thermal ALD of Ru on Ru(10-15) from Ru(Me-amd)2(CO)2, then H2O, doses: 10 Pa for 2 s then 100 Pa for 10 s, with 5 s purges, Me-amd: N,N'-dimethylacetamidinate by a mean-field microkinetic model on RPBE//rev-vdW-DF2 (worse than guessing on published processes) (remark: this model missed its lab check; every site acts as a step edge in the model; the precursor already loosens a ligand as it lands; the model has no sink for the precursor's carbon, so any that stays limits growth; self-limited growth; growth that counts as self-limited may still rise with the dose) -> net growth per cycle of ruthenium at a deposition temperature of 300 °C 20 atoms/nm², net growth per cycle of ruthenium at a deposition temperature of 400 °C 26 atoms/nm²